1. LaZrGe (space group P4/nmm), neutral Ge vacancy, 24-atom cell, from the pure elements: vdW-DF3-opt2 (remark: doubtful: it includes the strain energy of another functional's geometry) energy of formation 3.31 eV
2. Mg14YSn (space group P-6m2, No. 187), point defect v_Mg^0 (next to 10 Mg and 2 Sn), 32-atom cell, chemical potentials of the pure elements: PET-OMAD-S (machine-learned potential) energy of formation 0.74 eV
3. CsRbHgF6 (space group P3m1, No. 156), point defect Cs_i^0, 27-atom cell, chemical potentials of the pure elements: r²SCAN+D4 energy of formation -2.51 eV
4. Ca3Cu4 (space group R-3, No. 148), point defect Ca_i^0, supercell of 28 atoms, under copper-rich conditions: PET-OMat-S (machine-learned potential) (remark: doubtful: the cell, or its vacuum, may be too small for this result) energy of formation 0.47 eV
5. KP2BiS6 (space group P21), neutral P vacancy (site 2 of 2), 40-atom cell, from the pure elements: HSE energy of formation 2.50 eV
6. Cd3HgZn2Te6 (space group Pm), neutral Te vacancy (next to 2 Cd, 1 Hg and 1 Zn), 24-atom cell, from the pure elements: r²SCAN+rVV10 (remark: doubtful: it includes the strain energy of another functional's geometry) energy of formation 2.13 eV
7. Mn3PtN (space group P-4m2, No. 115), point defect O_i^0, 40-atom cell, chemical potentials of the pure elements: HSE (remark: doubtful: it includes the strain energy of another functional's geometry) energy of formation -0.07 eV
8. Nb2CrPt9 (space group P4/mmm, No. 123), point defect Cr_Pt^0 (site 2 of 4), 24-atom cell, chemical potentials of the pure elements: MS0 (remark: doubtful: it includes the strain energy of another functional's geometry) energy of formation 0.92 eV
9. H2ZnSO5 (space group C2/c, No. 15), point defect v_Zn^0, 36-atom cell, chemical potentials of the pure elements: PET-OMat-S+D3(BJ) (machine-learned potential) energy of formation 6.22 eV
10. In3Ga3P2As4 (space group P3m1, No. 156), point defect v_Ga^0 (site 2 of 3), 48-atom cell, chemical potentials of the pure elements: r²SCAN+D3(BJ)-ATM (remark: doubtful) energy of formation 3.50 eV
11. Zr4AuN3 (space group P63/mmc, No. 194), point defect v_N^0 (site 2 of 2), 48-atom cell, chemical potentials of the pure elements: HSE (remark: doubtful: it includes the strain energy of another functional's geometry) energy of formation 3.84 eV
12. La2Mn2CGe2 (space group C2/m, No. 12), point defect Mn_Ge^0, 28-atom cell, chemical potentials of the pure elements: PET-OMat-S (machine-learned potential) energy of formation 2.19 eV